First-principles data

formula	symmetry	theory	result
ordered Zr0.5Ti0.5In	P4/mmm	DFT-r2SCAN	number of 4d electrons per zirconium atom in filled states 3.1; occupied Zr 4d band centre relative to E_F -1.64 eV; number of 3d electrons per titanium atom in filled states 2.9; occupied Ti 3d band centre relative to E_F -1.70 eV; number of 5s electrons per indium atom in filled states 1.1; occupied In 5s band centre relative to E_F -6.36 eV
BaAgAuTe2	Cmme	r²SCAN+rVV10	number of 4d electrons per silver atom in filled states 9.9; normalized first moment of the occupied Ag 4d projected density of states about the VBM -4.08 eV; number of 5p electrons per barium atom in filled states 6.0; normalized first moment of the occupied Ba 5p projected density of states about the VBM -13.86 eV; number of 5d electrons per gold atom in filled states 9.8; normalized first moment of the occupied Au 5d projected density of states about the VBM -3.74 eV
NbCoAl	P-62m	DFT-r2SCAN	number of 4d electrons per niobium atom in filled states 4.4; occupied Nb 4d band centre relative to E_F -2.67 eV; number of 3d electrons per cobalt atom in filled states 7.8; occupied Co 3d band centre relative to E_F -2.32 eV; number of 3p electrons per aluminum atom in filled states 2.3; occupied Al 3p band centre relative to E_F -3.41 eV
Ti2NbAl	Cmcm	DFT-r2SCAN	number of 3d electrons per titanium atom in filled states 2.9; occupied Ti 3d band centre relative to E_F -1.31 eV; number of 4d electrons per niobium atom in filled states 4.5; occupied Nb 4d band centre relative to E_F -1.51 eV; number of 3p electrons per aluminum atom in filled states 2.5; occupied Al 3p band centre relative to E_F -2.33 eV
Ni2CuGa	P4/mmm	DFT-r2SCAN	number of 4p electrons per gallium atom in filled states 2.5; occupied Ga 4p band centre relative to E_F -4.36 eV
LiTl2SbO6	R3	DFT-r2SCAN	number of 6s electrons per thallium atom in filled states 0.8; normalized first moment of the occupied Tl 6s projected density of states about the VBM -5.02 eV; number of 6p electrons per thallium atom in filled states 0.7; normalized first moment of the occupied Tl 6p projected density of states about the VBM -2.66 eV; number of 5s electrons per antimony atom in filled states 0.7; normalized first moment of the occupied Sb 5s projected density of states about the VBM -7.24 eV
BiCrSbO6	P42nm	r²SCAN+U	number of 5s electrons per antimony atom in filled states 0.7; normalized first moment of the occupied Sb 5s projected density of states about the VBM -9.27 eV; number of 5p electrons per antimony atom in filled states 1.1; normalized first moment of the occupied Sb 5p projected density of states about the VBM -5.94 eV; number of 2p electrons per oxygen atom in filled states 5.0; normalized first moment of the occupied O 2p projected density of states about the VBM -3.81 eV
Ba2RuIrGa6	Fm-3m	DFT-r2SCAN	number of 5p electrons per barium atom in filled states 5.9; occupied Ba 5p band centre relative to E_F -14.09 eV; number of 4d electrons per ruthenium atom in filled states 7.5; occupied Ru 4d band centre relative to E_F -3.20 eV; number of 5d electrons per iridium atom in filled states 8.0; occupied Ir 5d band centre relative to E_F -3.92 eV
La4GeSiN	Cmcm	DFT-r2SCAN	number of 4p electrons per germanium atom in filled states 3.1; occupied Ge 4p band centre relative to E_F -1.64 eV; number of 3p electrons per silicon atom in filled states 3.1; occupied Si 3p band centre relative to E_F -1.71 eV; number of 2p electrons per nitrogen atom in filled states 3.8; occupied N 2p band centre relative to E_F -3.28 eV
ScMo2Al	P4mm	DFT-r2SCAN	number of 3d electrons per scandium atom in filled states 1.9; occupied Sc 3d band centre relative to E_F -1.72 eV; number of 4d electrons per molybdenum atom in filled states 5.3; occupied Mo 4d band centre relative to E_F -2.24 eV; number of 3p electrons per aluminum atom in filled states 2.3; occupied Al 3p band centre relative to E_F -2.78 eV
FePd5Zn4	P4/mmm	DFT-r2SCAN	number of 3d electrons per iron atom in filled states 6.5; occupied Fe 3d band centre relative to E_F -3.75 eV; number of 4d electrons per palladium atom in filled states 9.5; occupied Pd 4d band centre relative to E_F -3.42 eV; number of 3d electrons per zinc atom in filled states 10; occupied Zn 3d band centre relative to E_F -7.51 eV
Ti6IrBi	Pm-3	DFT-r2SCAN	number of 3d electrons per titanium atom in filled states 3.0; occupied Ti 3d band centre relative to E_F -1.29 eV; number of 5d electrons per iridium atom in filled states 7.9; occupied Ir 5d band centre relative to E_F -2.99 eV; number of 6s electrons per bismuth atom in filled states 1.6; occupied Bi 6s band centre relative to E_F -12.29 eV
TlGaSnSe3	Cmcm	r²SCAN+rVV10	number of 6s electrons per thallium atom in filled states 1.9; occupied Tl 6s band centre relative to E_F -5.52 eV; number of 6p electrons per thallium atom in filled states 0.9; number of 4s electrons per gallium atom in filled states 1.1; occupied Ga 4s band centre relative to E_F -8.14 eV; number of 4p electrons per gallium atom in filled states 1.7
Ag4AuTe5	I4/m	r²SCAN+rVV10	number of 5p electrons per tellurium atom in filled states 4.5; occupied Te 5p band centre relative to E_F -3.02 eV
Y3Cu4As4O2	I4/mmm	DFT-r2SCAN	number of 4p electrons per arsenic atom in filled states 4.0; occupied As 4p band centre relative to E_F -3.69 eV; number of 2p electrons per oxygen atom in filled states 4.9; occupied O 2p band centre relative to E_F -4.22 eV
PtCu2AuZn4	Pmm2	DFT-r2SCAN	number of 3d electrons per zinc atom in filled states 10; occupied Zn 3d band centre relative to E_F -7.78 eV
CaAuBi2	I4/mmm	r²SCAN+rVV10	number of 5d electrons per gold atom in filled states 9.8; occupied Au 5d band centre relative to E_F -4.62 eV; number of 6s electrons per bismuth atom in filled states 1.9; occupied Bi 6s band centre relative to E_F -11.01 eV; number of 6p electrons per bismuth atom in filled states 3.7; occupied Bi 6p band centre relative to E_F -2.72 eV
Cs2CaAg2(SCN)6·2H2O	P21/c	r²SCAN+rVV10	number of 2p electrons per oxygen atom in filled states 5.1; normalized first moment of the occupied O 2p projected density of states about the VBM -4.98 eV; number of 2p electrons per nitrogen atom in filled states 3.7; normalized first moment of the occupied N 2p projected density of states about the VBM -3.67 eV; number of 1s electrons per hydrogen atom in filled states 0.4; normalized first moment of the occupied H 1s projected density of states about the VBM -8.11 eV
Au3Sn2Bi3	Cmcm	r²SCAN+rVV10	number of 6s electrons per bismuth atom in filled states 1.9; occupied Bi 6s band centre relative to E_F -10.88 eV; number of 6p electrons per bismuth atom in filled states 3.1; occupied Bi 6p band centre relative to E_F -3.18 eV
La(H2PO2)3·H2O	P-1	r²SCAN+rVV10	number of 5d electrons per lanthanum atom in filled states 1.1; normalized first moment of the occupied La 5d projected density of states about the VBM -3.21 eV; number of 4f electrons per lanthanum atom in filled states 0.2; normalized first moment of the occupied La 4f projected density of states about the VBM -2.12 eV; number of 1s electrons per hydrogen atom in filled states 0.9; normalized first moment of the occupied H 1s projected density of states about the VBM -4.16 eV
ScCoB2	Pnma	DFT-r2SCAN	number of 3d electrons per scandium atom in filled states 1.9; occupied Sc 3d band centre relative to E_F -2.60 eV; number of 3d electrons per cobalt atom in filled states 7.8; occupied Co 3d band centre relative to E_F -2.14 eV; number of 2p electrons per boron atom in filled states 2.7; occupied B 2p band centre relative to E_F -4.24 eV
C12H20AuF6N4Sb	P-1	r²SCAN+rVV10	number of 2p electrons per fluorine atom in filled states 5.6; normalized first moment of the occupied F 2p projected density of states about the VBM -4.57 eV
C30H24MnN4O8	P-1	r²SCAN+rVV10	number of 2p electrons per carbon atom in filled states 2.4; normalized first moment of the occupied C 2p projected density of states about the VBM -6.20 eV; number of 2p electrons per oxygen atom in filled states 4.8; normalized first moment of the occupied O 2p projected density of states about the VBM -5.06 eV
TlNpSe2F	P21/m	r²SCAN+rVV10	number of 6s electrons per thallium atom in filled states 1.9; normalized first moment of the occupied Tl 6s projected density of states about the VBM -3.74 eV; number of 6p electrons per thallium atom in filled states 0.7; normalized first moment of the occupied Tl 6p projected density of states about the VBM -3.07 eV; number of 6d electrons per neptunium atom in filled states 1.9; normalized first moment of the occupied Np 6d projected density of states about the VBM -2.88 eV